{"compound": "La2PtPdP2", "space_group": "P-6m2", "method": "LDA", "formation enthalpy [eV per atom]": -1.38}
{"compound": "Hf3S3Se2Te", "space_group": "P3m1", "method": "rVV10", "formation enthalpy [eV per atom]": -1.39}
{"compound": "CaCd2ZnSe4", "space_group": "R3m", "method": "r2SCAN+D3(BJ)", "formation enthalpy [eV per atom]": -1.02}
{"compound": "ScHf4N4", "space_group": "I4/m", "method": "r2SCAN", "formation enthalpy [eV per atom]": -1.76}